According to r²SCAN-D4//ωB97X-D3(BJ), the gas-phase dissociative ionization e⁻ + GeCl3(OMe) → GeCl3 + OCH3⁺ (rearranged) + 2 e⁻ (remark: not checked against measurements) has a thermodynamic threshold (T = 0 K) of 10.79 eV.
According to B2GP-PLYP-D3(BJ)//ωB97X-D3(BJ), the I⁻ + NiO⁺ ion-pair channel of gas-phase NiOI under electron impact (remark: not checked against measurements) has a thermodynamic threshold (T = 0 K) of 8.03 eV.
According to PBE0-D3(BJ)//ωB97X-D3(BJ), the gas-phase dissociative electron attachment e⁻ + NbOBr3 → NbOBr2⁻ + Br (remark: not checked against measurements) has a thermodynamic threshold (T = 0 K) of 1.54 eV.
At the ωB97M-V//ωB97X-D3(BJ) level, the gas-phase ion-pair formation e⁻ + pyridazine → C4H3N2⁺ (SMILES [c]1ccnnc1) + H⁻ + e⁻ (remark: not checked against measurements; spin-contaminated) shows a thermodynamic threshold (T = 0 K) of 12.53 eV.
According to ωB97M-V//ωB97X-D3(BJ), the gas-phase dissociative electron attachment e⁻ + Sn(OMe)2 → Sn(OMe)⁻ + OCH3 (remark: not checked against measurements) has a thermodynamic threshold (T = 0 K) of 2.58 eV.
According to B2GP-PLYP-D3(BJ)//ωB97X-D3(BJ), the process CoH$_2$(g) + e⁻ → CoH(g) + H⁺(g) + 2e⁻ (remark: not checked against measurements; spin-contaminated; an electronic state is unsure) has a thermodynamic threshold (T = 0 K) of 16.43 eV.
At the CCSD(T)//ωB97X-D3(BJ) level, CI$_3$⁻ formation by electron attachment to gas-phase CI$_4$ with loss of a neutral iodine atom (remark: not checked against measurements) shows a thermodynamic threshold (T = 0 K) of -0.92 eV.
According to ωB97M-V//ωB97X-D3(BJ), the gas-phase ion-pair formation e⁻ + C2F2 → CF⁺ + CF⁻ + e⁻ (parent molecule: difluoroacetylene) (remark: not checked against measurements) has a thermodynamic threshold (T = 0 K) of 13.52 eV.
According to ωB97M-V//ωB97X-D3(BJ), the gas-phase dissociative electron attachment e⁻ + S(OH)(OEt) → S(OEt) + OH⁻ (remark: not checked against measurements) has a thermodynamic threshold (T = 0 K) of 1.44 eV.
According to B2GP-PLYP-D3(BJ)//ωB97X-D3(BJ), electron-impact dissociative attachment of CrOF$_2$ gas forming CrOF and F⁻ (remark: not checked against measurements; spin-contaminated) has a thermodynamic threshold (T = 0 K) of 1.61 eV.
According to r²SCAN-D4//ωB97X-D3(BJ), gas-phase H$_2$O⁺ formation via e⁻ + ZnCl$_2$(OH$_2$) → ZnCl$_2$ + H$_2$O⁺ + 2e⁻ (remark: not checked against measurements) has a thermodynamic threshold (T = 0 K) of 12.93 eV.
According to ωB97M-V//ωB97X-D3(BJ), the gas-phase dissociative electron attachment e⁻ + GeFCl3 → GeFCl2⁻ + Cl (remark: not checked against measurements) has a thermodynamic threshold (T = 0 K) of -0.03 eV.
At the r²SCAN-D4//ωB97X-D3(BJ) level, the gas-phase dissociative ionization e⁻ + SiEt2Cl → SiEtCl + C2H5⁺ + 2 e⁻ (remark: not checked against measurements) shows a thermodynamic threshold (T = 0 K) of 10.60 eV.
At the ωB97M-V//ωB97X-D3(BJ) level, ZrF$_2$(OH)⁻ formation by electron attachment to gas-phase ZrF$_3$(OH) with loss of a neutral fluorine atom (remark: not checked against measurements) shows a thermodynamic threshold (T = 0 K) of 5.99 eV.
At the ωB97M-V//ωB97X-D3(BJ) level, the gas-phase dissociative ionization e⁻ + APTES → CH3CH2OSi(O)(OCH2CH3)CH2CH2CH2NH2 + C2H5⁺ + 2 e⁻ (parent molecule: (3-aminopropyl)triethoxysilane) (remark: not checked against measurements) shows a thermodynamic threshold (T = 0 K) of 11.85 eV.
At the ωB97M-V//ωB97X-D3(BJ) level, the gas-phase dissociative electron attachment e⁻ + ZnMe(vinyl) → ZnMe⁻ + C2H3 (remark: not checked against measurements) shows a thermodynamic threshold (T = 0 K) of 2.69 eV.